First-principles data

formula & system & theory & remark & result \\
\hline
a-Ta2O5 with 4.7 OH/nm² & reaction O-H* + Zr(NMe2)4 → O-Zr(NMe2)3* + HNMe2 (first ligand exchange), 1.27 nm² supercell & ωB97M-V//r2SCAN+rVV10 & not checked against measurements; one patch of a glass that a learned potential made; other bonds change too & reaction energy ΔE, separated reactants → separated products -1.74 eV; desorption energy E_des (gaseous product) 0.47 eV \\
β-Si3N4(0001) with 6.0 NH2 and 6.0 NH per nm² & reaction N-H* + N-Hf(NH2)3* → (N)2Hf(NH2)2* + NH3 (condensation; following N-H* + HfCl4 → N-HfCl3* + HCl and then N-HfCl3* + NH3 → N-HfCl2(NH2)* + HCl and then N-HfCl2(NH2)* + NH3 → N-HfCl(NH2)2* + HCl and then N-HfCl(NH2)2* + NH3 → N-Hf(NH2)3* + HCl; the grafted Hf is bonded to one N and two NH2 of the surface), 1.50 nm² cell & r2SCAN+rVV10 & not checked against measurements & energy of reaction to the separated products 0.00 eV; reaction energy to the separated products at the best site found -0.05 eV; ΔEr to the adsorbed product state, prior to desorption -0.39 eV; desorption energy E_des (gaseous product) 0.39 eV \\
TiN(100) (clean surface) & reaction MoCl5 → MoCl4* + Cl* at a full inhibitor layer of butanal (bound by butanal → C4H7O* + ½ H2; 5.6 per nm²), less one molecule per cell,, surface cell area 1.78 nm² & optB88-vdW//r2SCAN+rVV10 & not checked against measurements; a product has no bond to the surface, and might desorb; its electronic state is in doubt & energy of the adsorbed products relative to the separated reactants -2.08 eV \\
dissociation of adsorbed SiClCH3 into adsorbed SiCH3 and Cl on Ni(111) & - & rev-vdW-DF2 & not checked against measurements & ΔrE for separately adsorbed species -0.50 eV \\
the reaction hfac* → CHC(CF3)O* + CF3CO* on Ir(111) & hfac: hexafluoroacetylacetonate & optB88-vdW//rev-vdW-DF2 & not checked against measurements & ΔrE for separately adsorbed species -0.39 eV \\
the reaction SiCl2CH2CHCH2* → SiClCH2CHCH2* + Cl* on Si-terminated PtSi(011) (axes b < a < c) & - & optB88-vdW//rev-vdW-DF2 & not checked against measurements & ΔrE for separately adsorbed species -0.50 eV \\
dissociation of adsorbed CH3CH2CHC into adsorbed CH3CHCHC and H on Rh(111) & - & optB88-vdW//rev-vdW-DF2 & not checked against measurements & ΔrE for separately adsorbed species 0.10 eV \\
loss of one O atom from adsorbed CH3C(O)CC(CH3)O to the Al/Rh-terminated RhAl(110) surface, leaving CH3CCC(CH3)O* and O* & - & rev-vdW-DF2 & not checked against measurements & ΔrE for separately adsorbed species -0.23 eV \\